HSE06's gap, shifted by Allen-Heine-Cardona theory (PBEsol) and a learned potential's expansion (of a structure that only it relaxed) run on cubic rubidium magnesium fluoride finished: calculated Eg(300 K) = 8.58 eV